Calculated properties

LaPd4Ga [Cmmm], Pb_Ga, 1 in every 6 substituted | DFT (r2SCAN) | substitution energy: 1.28 eV
Zr4AuAs [P4/mcc], (101) surface plane, t_film = 8.4 Å | hybrid DFT (HSE06) | electronic density of states near the Fermi level (within about 0.2 eV): 0.645 states/eV per atom
YPt2In [P21/m] | DFT (r2SCAN) (remark: doubtful) | electronic density of states near the Fermi level (within about 0.2 eV): 0.481 states/eV per atom
Pb2GeTe3 [C2/m] | OFR2 | V/N: 31.0 Å3/atom
MoGaO3 [C2/c], (110) surface plane, t_film = 13.4 Å | DFT (PBEsol) (remark: not the ground state) | maximum local spin moment: 1.812 Bohr magnetons
Ta3Nb5C6Si2 [P3m1] | PET-OMAD-S (machine-learned potential) | elastic modulus C44: 182.3 GPa | Poisson's ratio (Hill): 0.273
KCuCl2, thin film exposing the (11-20) face, thickness t ≈ 10 Å (ordered-cell indices), Cs substitution at the outermost K sites | HISS | calculated min. direct gap: 5.452 eV
Na2LaBiTe4 [P2/m], neutral Bi_i, 32-atom host supercell, chemical potentials taken from the elemental phases | DFT (PBEsol) | E_f: 2.17 eV
alpha-alumina, Fe_Al, 1 in every 16 substituted | vdW-DF2 (remark: doubtful: it includes the strain energy of another functional's geometry) | substitution energy: 4.81 eV
CaCr2Se4 [P2/m], Br_Se (4-fold site), 1 in every 16 substituted | DFT (PBEsol) (remark: doubtful: the moment doesn't fit the electron count, so bands are partly filled on this k-mesh) | total magnetic moment per cell: 24.28 Bohr magnetons | maximum local spin moment: 3.014 Bohr magnetons
Ba2Nb2O7 [C2/m], (110) surface, 18.6 Å film | hybrid DFT (HSE06) | ionization potential (IP): 7.13 eV
YAuSi, thin film exposing the (001) face, thickness t ≈ 12 Å (ordered-cell indices), La substitution at the outermost Y sites | WC | electronic density of states near the Fermi level (within about 0.2 eV): 0.569 states/eV per atom